Computed values

With DFT-PBEsol, we obtain for an orthorhombic LiO<sub>3</sub>Ta(100) slab in #63 (9.9 Å slab) a surface energy of 0.2 J/m2.

Calculations on beta-N<sub>4</sub>Si<sub>3</sub> in #176 with PBE0 yield a calculated widest gap near the Fermi level of 6.622 eV and a calculated gap between filled and empty levels of 6.622 eV. When N4Si3 (amorphous) is measured, the band gap is 5.0 eV (stoichiometric).

Calculations on an ultrathin sheet of rhombohedral HgSeSnTe in #160 (4-layer) with PBEsol+D3 yield a density of states within about 0.2 eV of the Fermi level of 0.171 states/eV per atom.

With DFT-r2SCAN, we obtain for triclinic LaO<sub>8</sub>Ta<sub>2</sub>Y in #1 an electron effective mass of 1.26 m_e.

Calculations on monoclinic CIY in #12 with RPBE yield a density of states within about 0.2 eV of the Fermi level of 0.289 states/eV per atom.

Calculations on O3-type CrNaS<sub>2</sub> with DFT-r2SCAN yield a largest spin moment on one atom of 3.070 μB. Experiment gives it an ordered moment of 2.48 μB (for Cr, powder neutron diffraction).

Calculations on trigonal Ca<sub>2</sub>CdCuMg<sub>2</sub>S<sub>6</sub> in #157 with BLYP (remark: doubtful) yield a density of states within about 0.4 eV of the Fermi level of 0.354 states/eV per atom.

Calculations on an ultrathin sheet of HfSSe with DFT-HSE06 yield an electron affinity of 4.8 eV.

With PBE+D3(BJ), we obtain for a sheet of InGaSeTe in P3m1 (3 layers) a cleavage energy of 0.3 J/m2.

With SevenNet-0+D3(BJ) (machine-learned potential), we obtain for trigonal AlAs<sub>2</sub>Ga<sub>3</sub>Sb<sub>2</sub> in #156 an elastic constant C44 of 15.56 GPa, a Poisson's ratio (Hill average) of 0.345, a Vickers hardness (empirical estimate) of 2.874 GPa, a longitudinal speed of sound in a polycrystal of 3.962 km/s, a transverse speed of sound in a polycrystal of 1.928 km/s and an elastic Debye temperature of 219.0 K.

Calculations on monoclinic CuP<sub>2</sub> in #14 with DFT-PBE yield a formation energy of -0.1 eV/atom. Measurements on it find a formation enthalpy of -121 kJ/mol (298 K).

With r2SCAN+rVV10, we obtain for Ge2Sb4Se3Te5 in Cm a hole mass (harmonic mean over directions) of 1.967 m_e.

With GFN1-xTB (tight binding), we obtain for a neutral vacancy on the Si sublattice (site 3 of 15) in monoclinic GeSi<sub>15</sub> in #8 (48-atom simulation cell) a calculated gap between filled and empty levels of 0.000 eV.

With DFT-PBEsol, we obtain for an orthorhombic Al<sub>3</sub>CoRhRu(010) slab in #38 (4.1 Å slab) a mean distance to the nearest neighbour of 2.499 Å, a distance between the film's outermost nuclei of 2.360 Å and a shortest distance between two atoms of 2.466 Å.

With DFT-PBEsol, we obtain for CdI2-type RhTe<sub>2</sub> a lattice constant a of 3.905 Å, a lattice constant c of 5.278 Å, a density of 8.530 g/cm³, a mean distance to the nearest neighbour of 2.634 Å and a shortest distance between two atoms of 2.634 Å. Experimentally, it has a = 3.92 Å (CdI2 type, high-temperature phase) and a density of 8.26 g/cm³ (X-ray density).

Calculations on a cubic W(110) slab in #229 (8.9 Å slab) with DFT-PBE (remark: doubtful: it includes the strain energy of another functional's geometry) yield a surface energy of 3.3 J/m2. Measurements on W (Im-3m) find a mean surface energy of 2.8 J/m² (solid-vapor surface).